Co (space group P63/mmc), cleavage fracture along a (0001) sheet of B_i defects, boron sheet concentration 4.78/nm², equivalent to 1 in every 4 primitive planar cells, neutral supercell, split at an interlayer distance of 1.98 Å by r2SCAN+rVV10 on rescaled PBEsol geometries (remark: not checked against measurements) -> change in rigid work of separation per B atom relative to the pure crystal 0.18 eV, ideal cleavage strength (rigid separation, estimated at the opening where the PBEsol stress peaks) 35.5 GPa, estimated change in peak cohesive stress (σ_max − σ_max,pure)/σ_max,pure at the PBEsol peak-traction opening -3.6 %